## NbHf2Co2N5 (space group P1)
r2SCAN results
volume: 10.9 Å³/atom

## ordered Ge0.5Si0.5H (space group P2_13)
r2SCAN results
net spin moment: 0.00 μB/atom

## chalcopyrite copper aluminum ditelluride
HSE06 results
computed band gap: 2.27 eV
observed: band gap = 2.06 eV (chalcopyrite, 300 K)

## SnZrMgO4 (space group Pnma)
r2SCAN+rVV10 results
density: 5.49 g/cc
E_hull (compound itself excluded from the hull): 188 meV atom⁻¹
cohesive energy E_c: 5.96 eV per atom